| crystal | symmetry | case | method | largest shift of a host atom [Å] |
|---|---|---|---|---|
| monoclinic AuAsO3 | No. 12 | F_i⁰, 30-atom cell | DFT (r2SCAN) | 0.164 |